{"compound": "CaCo₂SiGe", "space_group": "I4mm", "system": "In on the Ge site, 11.1% In", "method": "HSE06 hybrid DFT", "density of states within about 0.4 eV of the Fermi level [states/eV per atom]": 0.243}
{"compound": "Bi₂Sb₄SeTe₈", "space_group": "Cm", "method": "PBEsol+D3", "mean electron effective mass [m_e]": 0.12}
{"compound": "Mg5HfAg4", "space_group": "P4/mmm", "system": "neutral Mg vacancy (site 2 of 3), 40-atom cell, from the pure elements", "method": "DFT (PBEsol)", "formation energy [eV]": 1.6}
{"compound": "Mg₂LaPd₂", "space_group": "I4/mmm", "system": "(100) surface, 6.2 Å film", "method": "DFT (PBEsol)", "remark": "doubtful", "density of states within about 0.2 eV of the Fermi level [states/eV per atom]": 0.369}